Calculated properties

rock salt RbCl [Fm-3m], electron transport; r2SCAN + SOC; thermoelectric power at 900 K and a carrier density of 1e+18 cm⁻³: -529 μV K⁻¹; thermoelectric power at 900 K and a carrier density of 1e+19 cm⁻³: -332 μV K⁻¹; thermoelectric power at 900 K and a carrier density of 1e+20 cm⁻³: -152 μV K⁻¹
hexagonal Al₂CaO₄, hole carriers; r2SCAN + SOC; thermoelectric power at 900 K and a carrier density of 1e+18 cm⁻³: 787 μV K⁻¹; thermoelectric power at 900 K and a carrier density of 1e+19 cm⁻³: 589 μV K⁻¹; thermoelectric power at 900 K and a carrier density of 1e+20 cm⁻³: 391 μV K⁻¹; thermoelectric power at 900 K and a carrier density of 1e+21 cm⁻³: 196 μV K⁻¹
SrAlO(BO3) [Pccn], electrons; r2SCAN + SOC; thermoelectric power at 900 K and a carrier density of 1e+18 cm⁻³: -552 μV K⁻¹; thermoelectric power at 900 K and a carrier density of 1e+19 cm⁻³: -355 μV K⁻¹; thermoelectric power at 900 K and a carrier density of 1e+20 cm⁻³: -170 μV K⁻¹
triclinic SnS [P-1], hole carriers; r2SCAN + SOC (remark: The undoped crystal's own electrons and holes change the coefficient by 10 μV/K or more up to 10¹⁸ per cm³ at 900 K, and the second set's often at heavier doping and lower temperature too. Those values hang on the gap, and on giving electrons and holes the same relaxation time. r2SCAN usually makes a gap too narrow. HSE06 gives these bands a gap of 0.99 eV); thermoelectric power at 900 K and a carrier density of 1e+18 cm⁻³: 320 μV K⁻¹; thermoelectric power at 900 K and a carrier density of 1e+19 cm⁻³: 410 μV K⁻¹; thermoelectric power at 900 K and a carrier density of 1e+20 cm⁻³: 228 μV K⁻¹; thermoelectric power at 900 K and a carrier density of 1e+21 cm⁻³: 88 μV K⁻¹